Simulation summary

At the r2SCAN level, Ba$_{2}$Cu$_{2}$O$_{10}$PtSrY$_{2}$ (space group #12) shows a sizes of spin moments (with spin-orbit coupling, Cu) of 0.62 μB.
At the r2SCAN+rVV10 level, SrGdCuTe2S (space group Cmcm) shows a sizes of spin moments (with spin-orbit coupling, Gd) of 6.95 μB.